Computed values

Within DFT (PBEsol), Sc<sub>2</sub>S<sub>2</sub>Se (Immm) is found to have an E<sub>f</sub> of -1.89 eV per atom. Within PBEsol+DMFT, TiSnPtSe<sub>6</sub> (P3m1) ((0001)-plane biaxial strain: +1.2%) is found to have a largest paramagnetic-state d-shell local moment at long times of 0.084 Bohr magnetons, a max. d-shell μ<sub>inst</sub> of 1.448 Bohr magnetons and an effective mass enhancement of 1.075. Within HSE06 hybrid DFT, AgAuTlBiCl<sub>6</sub> (R3) (remark: doubtful: it includes the strain energy of another functional's geometry) is found to have an E<sub>mix</sub> (ref. Ag<sub>2</sub>TlBiCl<sub>6</sub> and Au<sub>2</sub>TlBiCl<sub>6</sub>, both R3) of 16.25 meV per atom. Within r2SCAN meta-GGA, chalcopyrite magnesium silicon nitride (I-42d) ((001)-plane biaxial strain: +2%) is found to have a relative change in the (001) interplanar spacing of -3.106 %.